First-principles data

Formula; System; Theory; Remark; Result
gaseous Ta(SH)⁺; quartet, cation of: (sulfanyl)tantalum; ωB97X-D3(BJ); -; "q_Hirshfeld(Ta) 0.88 e; net Hirshfeld charge on the hydrosulfide ligand 0.12 e; Hirshfeld ρ_s(Ta) 2.94; Hirshfeld spin population on the sulfanyl ligand 0.06"
HBr-mediated Ga–As bond scission in the GaAs model cluster GaCl2(H2O)-AsH2 in water; with 3 extra waters treated explicitly, 1 mol L⁻¹ preassembled etchant, metal first coordinates the incoming group; r2SCAN-D4/SMD//B3LYP-D4; "this method missed its lab check; the metal has fewer neighbors than in many solids, so may react far more easily than its film; the metal may hold too few waters; ωB97M-V's barriers on metals are below measured ones"; "Gibbs free energy barrier at 25 °C (largest rise from the reactants or any preceding minimum) 35.0 kJ/mol; log10(k_Eyring/s⁻¹) per bond at 25 °C with 1 mol/L pre-associated etchant 6.7"